- rearranged form of amorphous SiO2 with F, one impact of a neutral 25 eV Ar atom, incident along the normal, aimed at a point 0.1 Å from the highest atom, which is F, on a line that passes 0.10 Å from F 0.8 Å above the top and 1.02 Å from Si 0.4 Å below the top, slab at 0 K, at the moment of the greatest force on the projectile: r²SCAN molecular dynamics (remark: the total energy wasn't well conserved; one trajectory, not a mean; a learned potential made the glass) E$_{kin}$,proj 10.24 eV